1. ordered Ba₀.₈Sr₀.₂F₂ (#87): r²SCAN root-mean-square displacement of barium along the c axis at 298 K 0.089 Å, rms displacement of Ba perpendicular to c at 298 K 0.090 Å, root-mean-square displacement of strontium along the c axis at 298 K 0.090 Å, rms displacement of Sr perpendicular to c at 298 K 0.090 Å, root-mean-square displacement of fluorine along the c axis at 298 K 0.112 Å, rms displacement of F perpendicular to c at 298 K 0.112 Å